First-principles data

Ba₃Os₂O₉ (space group R3m) by PBE => net magnetic moment μ 0.00 μB/atom